Calculated properties

Formula	Space group	System	Method	Mean electron effective mass [m_e]	lab value
LiCaP	Pnma, no. 62	-	r²SCAN	0.54	-
Cs2MnSnCl6	P4/mbm, no. 127	-	r2SCAN+rVV10	0.70	-
Tl2InCrI6	R-3	-	r²SCAN	1.75	-
LiHfCoSn	F-43m, no. 216	-	r2SCAN+rVV10	1.96	-
TlVO3	Pbcm	-	r2SCAN+rVV10	5.80	-
Mg2ZnTeO6	P-1	-	r²SCAN	0.39	-
RbMgI3	P63/mmc, no. 194	-	r2SCAN+rVV10	0.51	-
InSiS	R-3m, no. 166	-	r²SCAN	0.24	-
Sr2InSbO6	P21/c, no. 14	-	r²SCAN	0.38	-
alpha-SnO	-	-	r²SCAN	0.31	-
Y2CI2	P-3m1, no. 164	-	r2SCAN+rVV10	0.51	-
LaTaON2 perovskite	Imma, no. 74	-	r²SCAN	0.28	-
LiCrSe2	P-3m1, no. 164	-	r²SCAN	0.75	-
Tl2SrHfS4	C2/c	-	r2SCAN+rVV10	1.10	-
Sr3ZnTa2O9	P-3m1, no. 164	-	r²SCAN	0.87	-
NaBiO2	C2/c, no. 15	-	r2SCAN+rVV10	0.39	-
ZnGeSe2	P3m1, no. 156	-	HSE06 with spin-orbit coupling where it matters	0.28	-
ordered Sr0.5Ca0.5PbS2	P4mm, no. 99	carriers: both	HSE06 with spin-orbit coupling where it matters	0.28	-
PtGeSe	Pca21	-	r2SCAN+rVV10	0.20	-
TlAlTiO4	Imm2	-	r²SCAN	0.63	-
TiS2	R-3m, no. 166	-	r2SCAN+D4	0.71	TiS2 (C6 (CdI2 type), P-3m1): electron mass = 1.5 m_e (9e+20 carriers per cm³, 298 K, n-type, slightly Ti-rich)
GaSeBr	Pmn21, no. 31	-	r²SCAN	0.31	-
BaPtV2O8	C2/m, no. 12	-	r²SCAN	1.82	-
Si3AsP2Cl3	P31m, no. 157	-	r²SCAN	0.34	-